Calculated properties

r2SCAN meta-GGA predicts that BaCdOPo (space group P6$_{3}$mc) has a lowest optical phonon frequency at Γ (imaginary shown as negative) of 29.81 cm-1.
DFT-LDA predicts that La2CoRh2Ni (space group C2/m) (-0.8% uniaxial strain along [010]) has a computed band-gap energy of 0.00 eV.
HSE06 hybrid DFT predicts that RhCd (space group P2$_{1}$3) (using the RhSn cell parameters) has a computed band-gap energy of 0.00 eV.
DFT (PBEsol) gives PbMg$_{4}$S$_{3}$Se$_{2}$ (space group C2/m) (remark: doubtful) an electron effective mass of 0.43 m_e.
DFT-LDA gives ScSeCl (space group Pmmn) a lowest optical phonon frequency at Γ (imaginary shown as negative) of 84.84 cm-1.
DFT (PBEsol) predicts that LaLuInF$_{7}$ (space group Amm2) has a computed minimum direct band gap of 4.440 eV.
r2SCAN meta-GGA predicts that SrCuO$_{6}$I (space group P312) has an atomic volume of 13.6 Å³/atom.
TPSS gives ordered In$_{0.2}$Al$_{0.8}$N (space group I$\bar{4}$) (remark: doubtful: it includes the strain energy of another functional's geometry) a formation enthalpy of -1.14 eV/atom.
HSE06 hybrid DFT predicts that CdSnN2 (space group I-42d) has an atomic volume of 15.5 Å³/atom.
HSE06+BSE predicts that YTlSe$_{2}$ (space group P6$_{3}$/mmc) ((0001) biaxial strain, ε = -2%) has a refractive index at 589 nm including excitonic effects of 3.301.
PET-OMat-S (machine-learned potential) gives Cd$_{3}$ZnSe$_{2}$Te$_{2}$ (space group P3m1) (remark: without LO-TO splitting) an ω$_{max}$(Γ) of 182 cm-1.
DFT (PBEsol) predicts that B1 aluminium nitride ((001) biaxial strain, ε = -3.6%) has a strain energy E$_{s}$ of 38.56 meV/atom and an average in-plane stress (tensile positive) of -22.44 GPa.
r2SCAN meta-GGA gives Cs2AuAs (space group Cmcm) (+1.5% biaxial strain in the (001) plane, other dimensions held) (remark: without LO-TO splitting) an ω$_{max}$(Γ) of 196 cm-1.
r2SCAN meta-GGA gives Cs2SrCaI6 (space group Fm-3m) (remark: doubtful) a hole effective mass (harmonic mean over directions) of 1.157 m_e.
DFT (PBEsol) gives BaAlGaSe$_{4}$ (space group Ama2) (-3% [001] uniaxial strain) a strain energy E$_{s}$ of 5.532 meV/atom and a uniaxial tensile stress (negative in compression) of -2.084 GPa.
r²SCAN+SOC predicts that La$_{3}$Sb$_{2}$Te (space group P$\bar{3}$m1) has a formation enthalpy of -1.68 eV/atom.
DFT (PBEsol) predicts that As2O2S (space group C2/c) has a static dielectric constant of 16.8.
HSE06 hybrid DFT predicts that RbTlCuAuI$_{4}$ (space group C2) (-0.5% [100] uniaxial strain) has an atomic volume of 42.6 Å³/atom.
DFT (PBEsol) predicts that silver indium ditelluride (AgInTe$_{2}$) (space group I$\bar{4}$2m) ((110) biaxial strain, ε = +1%) has a lowest optical phonon frequency at Γ (imaginary shown as negative) of 29.21 cm-1.
PET-OMat-S (machine-learned potential) gives Ca$_{4}$Pt (space group P2/m) a VRH shear modulus G of 8.86 GPa, a VRH-averaged elastic modulus E of 23.14 GPa, a VRH Poisson's ratio of 0.306, an isotropic aggregate V$_{P}$ of 3.139 km s⁻¹, a transverse wave speed c$_{T}$ in a polycrystalline solid of 1.661 km s⁻¹ and an elastic-constant Debye temperature T$_{D}$ of 166.3 K.
PET-OMAD-S+D3(BJ) (machine-learned potential) predicts that Cu4Zr2Se5S (space group Cm) has an atomic volume of 18.6 Å³/atom.
BEEF-vdW predicts that Pb$_{4}$AtI$_{7}$ (space group Cm) (remark: doubtful) has a hole effective mass (harmonic mean over directions) of 2.094 m_e.
LAK gives IrRh$_{2}$Zn (space group I4/mmm) an atomic volume of 14.4 Å³/atom.
r2SCAN meta-GGA predicts that gallium sesquioxide (Ga$_{2}$O$_{3}$) (space group R3m) has an a of 3.140 Å, a unit-cell edge length c of 17.89 Å, a theoretical density of 6.109 g/cm^3 and an average nearest-neighbour interatomic distance of 1.941 Å. As measured, Ga2O3 (α, R-3c) has a density of 6.44 g/cm³ (X-ray density).
rVV10 gives Sn$_{3}$ZnO$_{4}$ (space group Amm2) ((001) biaxial strain, ε = -2%) a strain energy E$_{s}$ of 7.273 meV/atom and an average in-plane stress (tensile positive) of -3.257 GPa.
DFT (PBEsol) predicts that calcium dioxide (CaO$_{2}$) (space group Cmcm) has a lowest optical phonon frequency at Γ (imaginary shown as negative) of 27.68 cm-1.
DFT-LDA predicts that LiAgGeO3 (space group P212121) (remark: doubtful: it includes the strain energy of another functional's geometry) has a formation enthalpy of -1.57 eV/atom.
DFT-LDA gives Sc6Co3NiZn2 (space group I4mm) a mean density of states in a window of roughly ±0.4 eV centred on E$_{F}$ of 0.682 states/eV per atom and a highest spin moment of any atom of 0.000 μ_B.
HSE06 hybrid DFT gives La$_{2}$Zn$_{4}$AlGa$_{3}$ (space group C222) (remark: doubtful) a mean density of states in a window of roughly ±0.2 eV centred on E$_{F}$ of 0.284 states/eV per atom.
BEEF-vdW gives Al$_{3}$VO$_{4}$Cl$_{4}$ (space group Fmm2) (remark: doubtful) a hole effective mass (harmonic mean over directions) of 5.169 m_e.
DFT (PBEsol) predicts that In$_{4}$AsP$_{2}$Te (space group Cmmm) has a bulk elastic modulus of 71 GPa.
r2SCAN meta-GGA gives Ga$_{2}$SnS (space group I$\bar{4}$2d) a hole effective mass (harmonic mean over directions) of 0.126 m_e and a highest Γ-point phonon frequency of the simulation cell of 257.3 cm-1.